r2SCAN gives manganese substituting for nickel at the Σ9 (221)[1-10] symmetric tilt grain boundary in CsCl-type NiAl (substituting for Ni 2.7 Å from the boundary plane, one solute atom per 0.74 nm²) (remark: not checked against measurements) a bulk-to-segregation-site energy difference for the solute, substitutional in bulk NiAl as reference (negative = exothermic segregation) of -0.17 eV.